According to DFT-PBE, SnGe3Se2Te2 [Pm] has a mean distance from Se to its 3 nearest neighbours of 2.734 Å.
At the DFT-PBEsol level, monoclinic PbCd5Se2S3Te [Cm, #8] shows a mean distance from Se to its 3 nearest neighbours of 2.677 Å and a mean distance from S to its 3 nearest neighbours of 2.556 Å.